Computed values

Within CHGNet 0.3.0+D3(BJ) (machine-learned potential), the (001) surface of pyrite-type CdS2 (Pa-3) (12.6 Å film) is found to have a surface energy of 0.37 J/m2. The (110) surface of CsCl-type KI (9.2 Å film) was studied in PET-MAD-S 1.6+D3(BJ) (machine-learned potential), where its surface energy equals 0.24 J/m2. In experiments on KI (Fm-3m), the surface energy is 0.139 J/m² ((001) face, extrapolated to 0 K, cleavage or contact angle). Within GGA-PBEsol, the (11-20) surface of HgZnSSe (P3m1, No. 156) (8.0 Å film) is found to have a surface energy of 0.16 J/m2. Within r²SCAN+rVV10, the (110) surface of TiMoN (I4₁md, No. 109) (7.4 Å film) (remark: doubtful: it includes the strain energy of another functional's geometry) is found to have a surface energy of 3.18 J/m2. The (110) surface of ordered Hf₀.₂₅Ti₀.₇₅N (P4/mmm, No. 123) (10.9 Å film) was studied in PET-OMAD-S (machine-learned potential), where its surface energy equals 1.31 J/m2. The (11-20) surface of CdZnSeTe (R3m, No. 160) (6.6 Å film) was studied in GGA-PBE, where its surface energy equals 0.27 J/m2. Within GGA-PBE, the (110) surface of WGeSi (I4mm, No. 107) (9.2 Å film) (remark: doubtful: it includes the strain energy of another functional's geometry) is found to have a surface energy of 1.98 J/m2. Within r²SCAN+rVV10, the (10-10) surface of hexagonal close-packed Tc (9.4 Å film) (remark: doubtful: it includes the strain energy of another functional's geometry) is found to have a surface energy of 3.05 J/m2. The (100) surface of CoCu2 (I4/mmm) (3.7 Å film) was studied in PET-OMat-S (machine-learned potential), where its surface energy equals 1.92 J/m2. The (11-20) surface of delafossite PdCoO₂ (R-3m, No. 166) (5.6 Å film) was studied in GGA-PBE (remark: doubtful: it includes the strain energy of another functional's geometry), where its surface energy equals 1.52 J/m2. Within PET-OMAD-S (machine-learned potential), the (001) surface of rock-salt YAs (Fm-3m) (11.7 Å film) is found to have a surface energy of 0.76 J/m2. The (110) surface of ZrS (P4/nmm, No. 129) (5.1 Å film) was studied in RPBE (remark: doubtful: it includes the strain energy of another functional's geometry), where its surface energy equals 0.37 J/m2. Within GGA-PBEsol, the (001) surface of NiS (Fm-3m, No. 225) (4.7 Å film) is found to have a surface energy of 0.39 J/m2. The (11-20) surface of SnCdTe2 (R-3m) (8.7 Å film) was studied in GGA-PBEsol, where its surface energy equals 0.32 J/m2. Within MACE-MPA-0 (machine-learned potential), the (10-10) surface of 211 MAX phase Nb₂AlC (10.7 Å film) is found to have a surface energy of 2.56 J/m2. The (001) surface of ordered Hf₀.₅Ti₀.₅O₂ (P2/c, No. 13) (5.1 Å film) was studied in SevenNet-l3i5 (machine-learned potential), where its surface energy equals 1.00 J/m2.